Computed values

DFT-HSE06 predicts that the TlNi3O6(100) surface (C2/m) (9.4 Å film) has a valence band maximum below the vacuum level of 7.45 eV.

rVV10 gives bismuth on the tellurium site in InGaSTe (P-6m2) (1 in 8) a ΔE_sub of 0.93 eV.

DFT-HSE06 predicts that the Hf3TiBi2P2(11-20) surface (P3m1) (7.5 Å film) (remark: doubtful: it includes the strain energy of another functional's geometry) has a surface energy of 1.50 J m⁻².

DFT-r2SCAN gives a neutral vacancy on the barium sublattice (next to 8 Ba, 3 Ga and 4 Ge) in Ba4Ga3Ge (Pmm2) (32-atom cell) a density of states N(E) averaged over approximately E_F ± 0.4 eV of 0.782 states/eV per atom.

DFT-PBEsol gives KNi2Sb2P2 (Immm) a density of states N(E) averaged over approximately E_F ± 0.2 eV of 0.416 states/eV per atom, a Hill shear modulus of 24.48 GPa, an isotropic Young's modulus in the Voigt–Reuss–Hill (VRH) scheme of 65.86 GPa, a polycrystalline Poisson's ratio ν (Hill average) of 0.345, a polycrystalline P-wave velocity of 4.568 km/s and a polycrystalline transverse sound velocity of 2.220 km/s.

HISS predicts that the NaTl2CrCl6(11-20) surface (P-3m1) (13.8 Å film) has a valence band maximum below the vacuum level of 8.25 eV.

DFT-PBEsol gives the Cd4ZnSeTe4(010) surface (Cm) (6.7 Å film) a calculated minimum direct band gap of 1.545 eV.

DFT-PBEsol gives a neutral hydrogen interstitial defect in Ni2PO5 (Fddd) (32-atom cell) a density of states N(E) averaged over approximately E_F ± 0.4 eV of 0.222 states/eV per atom, a spin polarisation near the Fermi level of 4.50 %, a cell spin magnetic moment of 0.446 μB and a maximum spin magnetic moment on a single atom of 1.352 μB.